amorphous HfO2 surface with an OH density of 6.7 nm⁻², reaction O-[C3H9Si]* + Hf(OiPr)4 → O-Hf(OiPr)3* + [C3H9Si]OiPr (Hf(OiPr)4 = tetraisopropoxohafnium) at a full inhibitor layer of (dimethylamino)trimethylsilane (bound by SiMe3(NMe2) + H* → SiC3H9* + C2H7N; 2.5 per nm²), cell footprint 1.19 nm²; r²SCAN+rVV10 (remark: one patch of a glass that a learned potential made); reacting Si-O distance at the transition state (shorter of two) 1.84 Å; reacting Si-O distance at the transition state (longer of two) 2.29 Å; reacting Hf-O distance at the transition state (shorter of two) 2.13 Å; reacting Hf-O distance at the transition state (longer of two) 2.16 Å